Computed values

| Compound | Symmetry | Case | Theory | Result |
|---|---|---|---|---|
| sodium aluminum telluride Na3AlTe3 | C2/c | antimony substituting for tellurium (Sb_Te) | the study of a defect (r2SCAN+rVV10, against HSE06's band edges) | defect's formation energy in mid-gap, under the growth that favours it 0.85 eV |
| ε-Bi2O3 | Pccn | lead substituting for bismuth (Pb_Bi) | the study of a defect (r2SCAN, against HSE06's band edges) | defect's formation energy in mid-gap, under the growth that favours it 0.40 eV |
| CsMgBr3 | P63/mmc | Se on Br's site | the study of a defect (r2SCAN+rVV10, against HSE06's band edges) | defect's formation energy in mid-gap, under the growth that favours it 0.70 eV; peak energy of the acceptor's emission 2.50 eV; defect's classical barrier to capture 2.10 eV |
| magnesium gallium sulfide MgGa2S4 | I-4 | hydrogen at an interstitial site (H_i) | the study of a defect (r2SCAN, against HSE06's band edges) | defect's formation energy in mid-gap, under the growth that favours it 1.32 eV |
| lithium strontium copper selenide LiSrCuSe2 | Pnma | hydrogen at an interstitial site (H_i) | the study of a defect (r2SCAN+rVV10, against HSE06's band edges) | defect's formation energy in mid-gap, under the growth that favours it 1.93 eV; formation energy of interstitial H⁺ at the valence-band top 1.26 eV |
| gamma-CuI | F-43m | hydrogen at an interstitial site (H_i) | the study of a defect (r2SCAN, against HSE06's band edges) | defect's formation energy in mid-gap, under the growth that favours it 1.45 eV |
| LiAlTe2 | I-42d | Sb on Te's site | the study of a defect (r2SCAN, against HSE06's band edges) | defect's formation energy in mid-gap, under the growth that favours it 0.98 eV |
| calcium aluminum phosphide Ca3Al2P4 | C2/c | hydrogen at an interstitial site (H_i) | the study of a defect (r2SCAN, against HSE06's band edges) | defect's formation energy in mid-gap, under the growth that favours it 1.53 eV; formation energy of interstitial H⁺ at the valence-band top 0.57 eV |
| SC16 CuCl | - | hydrogen at an interstitial site (H_i) | the study of a defect (r2SCAN, against HSE06's band edges) | defect's formation energy in mid-gap, under the growth that favours it 1.45 eV |
| RbGeBr3 | Pna2_1 | hydrogen at an interstitial site (H_i) | the study of a defect (r2SCAN+rVV10, against HSE06's band edges, with one trapped carrier's self-interaction removed) | defect's formation energy in mid-gap, under the growth that favours it 1.26 eV |
| potassium zinc antimonide KZnSb | P-6m2 | hydrogen at an interstitial site (H_i) | the study of a defect (r2SCAN+rVV10, against HSE06's band edges) | defect's formation energy in mid-gap, under the growth that favours it 0.74 eV |
| SrCu2GeSe4 | Ama2 | hydrogen at an interstitial site (H_i) | the study of a defect (r2SCAN+rVV10, against HSE06's band edges) | defect's formation energy in mid-gap, under the growth that favours it 1.80 eV; formation energy of interstitial H⁺ at the valence-band top 1.02 eV |